DFT results

DFT (r2SCAN) run on ordinary Si-Si bond with 2 additional hydrogen atoms close to the interface between SiO2 and Si0.75Ge0.25(001) coherently strained to Si, 1.6 Å deep in Si0.75Ge0.25, measured from interface 1 (remark: one site in one model; one charge is only metastable; the defect moves or rebonds away from this site; its depth differs with its charge; the same calculation in HSE06 missed its lab check) finished: energy of the +2/+1 transition level relative to the valence-band edge of Si0.75Ge0.25 = -1.02 eV